Calculations on Ni3PtPd2Au2 (Fmm2) with PBE yield a mean nearest-neighbour (NN) distance of nickel for a coordination number of 12 of 2.739 Å. Calculations on PtNiCo4Fe6 (C2/m, #12) with PBEsol yield a mean nearest-neighbour (NN) distance of nickel for a coordination number of 12 of 2.526 Å and a mean nearest-neighbour (NN) distance of platinum for a coordination number of 12 of 2.555 Å. Calculations on Ni3Co3Pt2 (C2/m, #12) with PBEsol yield a mean nearest-neighbour (NN) distance of nickel for a coordination number of 12 of 2.555 Å and a mean nearest-neighbour (NN) distance of cobalt for a coordination number of 12 of 2.555 Å.